With r2SCAN+rVV10, we obtain for Y-substituted polar orthorhombic HfO2 with Y on 6.25% of cation sites and 1.56% of the O sites vacant to compensate it ((001)-oriented film at +2% biaxial strain, single Hf30Y2O63 special quasirandom structure, lowest unconstrained polarization-switching path found for 32 formula units) (remark: the saddle is unconfirmed) a transition-state cell volume normalized per cation site of 34.75 Å³ and a theoretical E_gap (at the transition state) of 4.04 eV.

Calculations on GaN (wurtzite), Gd content 33.3% of cation sites ((0001)-oriented film at +3% biaxial strain, single Ga32Gd16N48 special quasirandom structure, lowest unconstrained polarization-switching path found for 48 formula units) with r2SCAN+rVV10 (remark: 4f levels left out) yield a transition-state cell volume normalized per cation site of 27.97 Å³, a c/a ratio at the transition state of 1.498 and a theoretical E_gap (at the transition state) of 1.63 eV.